Simulation summary

## Sc2Zn2Al (P4/mbm)
DFT-r2SCAN results
average Bader charge of Sc: 1.48 e
average Bader charge of Zn: -1.50 e
average Bader charge of Al: 0.04 e

## Sc₆Ni₂N (P2₁/c)
DFT-r2SCAN results
average Bader charge of Sc: 1.36 e
average Bader charge of Ni: -2.76 e
average Bader charge of N: -2.01 e

## C₁₆H₁₆O₄S (P-1)
r2SCAN+rVV10 results
average Bader charge of C: 0.24 e
average Bader charge of H: 0.05 e
average Bader charge of O: -1.19 e
average Bader charge of S: 0.12 e

## Sr₄SbNTe (Cmcm)
r2SCAN+rVV10 results
average Bader charge of Sr: 1.40 e
average Bader charge of Sb: -2.05 e
average Bader charge of N: -2.01 e
average Bader charge of Te: -1.55 e

## PdTi₃S₆ (P-31c)
DFT-r2SCAN results
average Bader charge of Pd: 0.41 e
average Bader charge of Ti: 1.79 e
average Bader charge of S: -0.96 e

## Gd₆BCl₁₂ (R-3)
r2SCAN+rVV10 results
average Bader charge of Gd: 1.86 e
average Bader charge of B: -2.28 e
average Bader charge of Cl: -0.74 e

## Pd2As (P-62m)
DFT-r2SCAN results
average Bader charge of Pd: -0.03 e
average Bader charge of As: 0.07 e

## YFe₄Ga₈ (I4/mmm)
DFT-r2SCAN results
average Bader charge of Y: 1.63 e
average Bader charge of Fe: -0.12 e
average Bader charge of Ga: -0.15 e